At the WC level, a (110)-oriented surface of cubic ReSTe (F-43m) (t_film = 8.8 Å) (remark: doubtful: it includes the strain energy of another functional's geometry) shows a surface energy of 1.23 J/m². According to PET-MAD-S 1.6 (machine-learned potential), a neutral Ti-on-Al antisite (next to 8 Al and 4 Ti) in TiAl2 (I41/amd) (24-atom cell, Al-rich) has a formation energy of 1.93 eV. According to MACE-MPA-0 (machine-learned potential), orthorhombic GeSiO4 (C2221) has a volume of 15.7 Å³ per atom. At the GGA-PBE level, a (100)-oriented surface of monoclinic ZrTiN2 (C2/m) (t_film = 6.7 Å) shows a surface energy of 1.26 J/m².